diamond-cubic germanium (space group Fd-3m, #227), Hg_{Ge}, at the measured lattice, charge 0, spin 1, about C3v symmetry, nucleus: Ge with 3 Ge at 2.43 Å and 1 Hg at 2.50 Å, 2.5 Å from the atom with the most spin by PBEsol on HSE06 geometries (remark: the ground state is unsure; probably depends on the cell's size; sensitive to the k-mesh; rough, as it's sensitive to the k-mesh; the isotropic part lacks core polarization) => isotropic hyperfine coupling A_iso of the ⁷³Ge nucleus 2.44 MHz, ⁷³Ge anisotropic hf coupling A_aniso (A∥ = A_iso + 2A_aniso) 0.19 MHz